{"compound": "CaNi2SiAs", "space_group": "I4mm", "system": "(100) surface, 4.0 Å film", "method": "r²SCAN+rVV10", "remark": "doubtful: it includes the strain energy of another functional's geometry", "surface energy [J/m2]": 1.38}
{"compound": "AlAg2KF6", "space_group": "R-3", "system": "Cs_K, 1 in 4", "method": "HSE06", "remark": "doubtful: it includes the strain energy of another functional's geometry", "substitution energy [eV]": 0.42}